{"formula": "NbIr", "sg": "P4/mmm", "case": "+2% strain along the [001] axis, no transverse cell relaxation", "xc": "r2SCAN", "mean NN distance [Å]": 2.828, "d_min(Nb–first shell) [Å]": 2.828, "maximum first-shell bond length around niobium [Å]": 2.860}
{"formula": "eta2-AlCu", "sg": "C2/m", "case": "+2.25% (001) biaxial strain, out-of-plane dimension fixed", "xc": "r2SCAN", "mean NN distance [Å]": 2.476, "d_min(Cu–first shell) [Å]": 2.420, "maximum first-shell bond length around copper [Å]": 2.739}
{"formula": "L12 PtNi3", "sg": "Pm-3m", "case": "+1.2% shear strain between [110] and [001]", "xc": "r2SCAN", "mean NN distance [Å]": 2.552, "d_min(Pt–first shell) [Å]": 2.552, "maximum first-shell bond length around platinum [Å]": 2.573}
{"formula": "CuGaO2", "sg": "Pna21", "case": "-2.4% biaxial strain in the (010) plane, other dimensions held", "xc": "HSE06", "mean NN distance [Å]": 1.874, "d_min(Cu–first shell) [Å]": 2.013, "maximum first-shell bond length around copper [Å]": 2.238}
{"formula": "Cd2Pb2S2SeTe", "sg": "Amm2", "case": "on the lattice of Cd2Hg2S2SeTe", "xc": "r2SCAN", "mean NN distance [Å]": 2.633, "average Pb-site bond length (4 nearest neighbors) [Å]": 2.883}
{"formula": "BaTiO3", "sg": "Amm2", "case": "+1.8% shear, axes [001] and [010]", "xc": "HSE06", "mean NN distance [Å]": 2.046, "d_min(Ti–first shell) [Å]": 1.819, "maximum first-shell bond length around titanium [Å]": 2.275}
{"formula": "VMoSi", "sg": "Pnma", "case": "on the lattice of HfMoSi", "xc": "r2SCAN", "mean NN distance [Å]": 2.578, "average V-site bond length (9 nearest neighbors) [Å]": 2.857}
{"formula": "orthorhombic WSnO4", "case": "+2.4% shear, axes [010] and [001]", "xc": "HSE06", "mean NN distance [Å]": 1.889, "d_min(W–first shell) [Å]": 1.793, "maximum first-shell bond length around tungsten [Å]": 2.148}
{"formula": "Ir4B", "sg": "R-3m", "case": "in the unit cell of Pt4B", "xc": "r2SCAN", "mean NN distance [Å]": 2.242, "first-shell ⟨d⟩ at the Ir site [Å]": 2.591}
{"formula": "Nb5Sn3C", "sg": "P63/mcm", "case": "on the lattice of Nb5Al3C", "xc": "r2SCAN", "mean NN distance [Å]": 2.477, "average Sn-site bond length (11 nearest neighbors) [Å]": 2.858}
{"formula": "Au4Ag2Cd3", "sg": "C2/m", "case": "-2.4% (010) biaxial strain, out-of-plane dimension fixed", "xc": "r2SCAN", "mean NN distance [Å]": 2.775, "d_min(Cd–first shell) [Å]": 2.708, "maximum first-shell bond length around cadmium [Å]": 3.020}
{"formula": "CsKAs3", "sg": "Fmmm", "case": "in the unit cell of CsKSb3", "xc": "r2SCAN", "mean NN distance [Å]": 2.984, "average As-site bond length (2 nearest neighbors) [Å]": 2.414}
{"formula": "GdCuF6", "sg": "R-3m", "case": "on the lattice of LaCuF6", "xc": "PBEsol", "mean NN distance [Å]": 1.986, "average Gd-site bond length (12 nearest neighbors) [Å]": 2.582}
{"formula": "Ni5Sn", "sg": "Cmmm", "case": "+3% biaxial strain in the (001) plane, other dimensions held", "xc": "r2SCAN", "mean NN distance [Å]": 2.519, "d_min(Ni–first shell) [Å]": 2.465, "maximum first-shell bond length around nickel [Å]": 2.694}
{"formula": "ordered CoAl0.5In0.5", "sg": "P-3m1", "case": "in the unit cell of Rh2AlIn", "xc": "r2SCAN", "mean NN distance [Å]": 2.550, "average Co-site bond length (14 nearest neighbors) [Å]": 2.868}
{"formula": "Na3AsS4", "sg": "I-42m", "case": "in the unit cell of Ag3AsS4", "xc": "r2SCAN", "mean NN distance [Å]": 2.299, "average Na-site bond length (4 nearest neighbors) [Å]": 2.577}